Simulation summary

HSE06+BSE predicts that TiCsO₆Cl (P312, trigonal) (under biaxial strain of -2.4% in the (0001) plane) has an electron–hole binding energy of the lowest direct excitonic state of 1.125 eV. HSE06+BSE gives beta-beryllium oxide (under biaxial strain of -1.2% in the (100) plane) an electron–hole binding energy of the lowest direct excitonic state of 0.746 eV, a first bright exciton energy E_X of 8.569 eV and a BSE refractive index at 589 nm of 1.755. Experiment gives unstrained BeO (bromellite, P63mc) a refractive index of 1.728 (single crystal, birefringent). Experiment gives unstrained BeO (wurtzite, P63mc) an exciton binding energy of 175 meV. HSE06+BSE predicts that LaNbO4 (P2/c) (remark: doubtful) has an electron–hole binding energy of the lowest direct excitonic state of 0.904 eV and a BSE refractive index at 589 nm of 2.229. Experiment gives LaNbO4 (C2/c) a refractive index of 2.2 (at 589 nm, greatest principal value). HSE06+BSE gives CsNbO3 (R3m) an electron–hole binding energy of the lowest direct excitonic state of 1.316 eV, a first bright exciton energy E_X of 4.449 eV and a BSE refractive index at 589 nm of 2.171. HSE06+BSE gives BiSc₂NaO₆ (R3, rhombohedral) (at a pressure of 8 GPa) an electron–hole binding energy of the lowest direct excitonic state of 0.900 eV, a first bright exciton energy E_X of 3.023 eV and a BSE refractive index at 589 nm of 2.200. HSE06+BSE gives M-yttrium tantalate an electron–hole binding energy of the lowest direct excitonic state of 0.877 eV, a first bright exciton energy E_X of 5.212 eV and a BSE refractive index at 589 nm of 2.168. HSE06+BSE predicts that rocksalt sodium fluoride (Fm-3m, cubic) (under biaxial strain of +3% in the (111) plane) has an electron–hole binding energy of the lowest direct excitonic state of 1.822 eV, a first bright exciton energy E_X of 6.506 eV and a BSE refractive index at 589 nm of 1.417. When unstrained NaF (Fm-3m) is measured, the exciton binding energy is 0.8 eV and the refractive index is 1.33 (average index). HSE06+BSE gives gallium vanadate (Cmcm, orthorhombic) (constrained to the AlVO₄ lattice) an electron–hole binding energy of the lowest direct excitonic state of 1.097 eV, a first bright exciton energy E_X of 3.780 eV and a BSE refractive index at 589 nm of 2.163. G0W0+BSE gives ZrO2 (P42/nmc) (+2% biaxial strain in the (100) plane, other dimensions held) an electron–hole binding energy of the lowest direct excitonic state of 0.375 eV, a first bright exciton energy E_X of 5.295 eV and a BSE refractive index at 589 nm of 2.341. In the lab, ZrO2 (tetragonal, P42/nmc) shows a refractive index of 2.05 (film, visible region, approximate). HSE06+BSE gives hafnon (hafnium silicate) (biaxially strained by +3% in the (001) plane, cell otherwise fixed) an electron–hole binding energy of the lowest direct excitonic state of 1.064 eV, a first bright exciton energy E_X of 6.080 eV and a BSE refractive index at 589 nm of 1.988. G0W0+BSE gives TaScCaBaO₆ (F-43m, cubic) an electron–hole binding energy of the lowest direct excitonic state of 0.470 eV and a BSE refractive index at 589 nm of 2.150. HSE06+BSE gives ZrKCsF₆ (P312, trigonal) an electron–hole binding energy of the lowest direct excitonic state of 3.856 eV, a first bright exciton energy E_X of 6.037 eV and a BSE refractive index at 589 nm of 1.492. G0W0+BSE predicts that MgSnF6 (R-3) has an electron–hole binding energy of the lowest direct excitonic state of 2.649 eV, a first bright exciton energy E_X of 7.777 eV and a BSE refractive index at 589 nm of 1.379. HSE06+BSE predicts that MgRb₂I₂Cl₂ (I4/mmm, tetragonal) has an electron–hole binding energy of the lowest direct excitonic state of 0.814 eV, a first bright exciton energy E_X of 3.921 eV and a BSE refractive index at 589 nm of 1.888. HSE06+BSE predicts that CsH₂I (Pmmn, orthorhombic) has an electron–hole binding energy of the lowest direct excitonic state of 1.060 eV, a first bright exciton energy E_X of 4.432 eV and a BSE refractive index at 589 nm of 1.888. HSE06+BSE predicts that AcCsSeTe (R3m, rhombohedral) has an electron–hole binding energy of the lowest direct excitonic state of 0.389 eV, a first bright exciton energy E_X of 2.632 eV and a BSE refractive index at 589 nm of 2.684.